Simulation summary

Task: estimate the r2SCAN result for a (01-11) slab of trigonal Ba5 Nb4 O15 in No. 164 (terminated by BaO over Ba, from the bulk band edges).
Answer: ionization potential 4.34 eV

Q: What does r2SCAN give for a (110) slab of monoclinic As1 Na2 Nb1 O6 in No. 15 (terminated by 2 O over Na, from the bulk band edges)?
A: The ionization potential is 7.41 eV.

Task: estimate the r2SCAN+rVV10 result for the (010) surface of (H3O)Al(H5O2)F5·2H2O in Pc (ending in half a plane of H4F2 over 2 H, from the bulk band edges).
Answer: ionization potential 8.66 eV

Q: What does HSE06 give for a (110) slab of orthorhombic Fe2 Sc1 Si2 in No. 57 (terminated by Si over Fe, from the bulk band edges)?
A: The ionization potential is 3.64 eV.

Q: What does HSE06 give for a (010) slab of orthorhombic In2 P4 Sr3 in No. 58 (terminated by Sr over P, from the bulk band edges)?
A: The ionization potential is 3.11 eV.

Task: estimate the r2SCAN result for a (101) slab of tetragonal As1 B2 P1 in No. 122 (terminated by half a plane of B over As, from the bulk band edges).
Answer: ionization potential 5.19 eV

Q: What does r2SCAN+rVV10 give for a (010) slab of monoclinic Mg1 Se2 Zn1 in No. 8 (terminated by Mg1 Se2 Zn1 over Mg1 Se2 Zn1, from the bulk band edges)?
A: The ionization potential is 6.24 eV.

Task: estimate the r2SCAN result for a (10-10) slab of trigonal Ca3 Ga3 O14 Sb1 Si2 in No. 150 (terminated by O over Ca, from the bulk band edges).
Answer: ionization potential 8.10 eV

Q: What does r2SCAN+U give for a (001) slab of monoclinic O5 V1 Y2 in No. 15 (terminated by YO over O, from the bulk band edges)?
A: The ionization potential is 3.60 eV.

Q: What does r2SCAN give for a (0001) slab of trigonal Bi1 O6 Sc1 W1 in No. 163 (terminated by half a plane of Bi over 3 O, from the bulk band edges)?
A: The ionization potential is 5.03 eV.

Q: What does r2SCAN+rVV10 give for a (100) slab of orthorhombic Rb2 Se5 in No. 19 (terminated by half a plane of Se over Rb, from the bulk band edges)?
A: The ionization potential is 4.59 eV.

Task: estimate the HSE06 result for a (01-1) slab of triclinic Cu6 La4 Mn1 S10 in No. 2 (terminated by Cu over S, from the bulk band edges).
Answer: ionization potential 5.31 eV

Q: What does HSE06 give for a (110) slab of cubic Rh1 Sc1 Te1 in No. 216 (terminated by Rh1 Sc1 Te1 over Rh1 Sc1 Te1, from the bulk band edges)?
A: The ionization potential is 3.63 eV.

Q: What does HSE06 give for the (10-11) surface of BaGe7P12 in R-3 (ending in Ge over P, from the bulk band edges)?
A: The ionization potential is 5.47 eV.

Q: What does r2SCAN give for a (10-14) slab of dolomite (CaMg(CO3)2) (terminated by O over O and CaMgC2O2, from the bulk band edges)?
A: The ionization potential is 6.99 eV.

Task: estimate the HSE06 result for a (100) slab of triclinic C7H9Cl4Hg2NO in No. 2 (terminated by H2Cl over CCl, H, C, C, N and Hg2C3H3, from the bulk band edges).
Answer: ionization potential 7.73 eV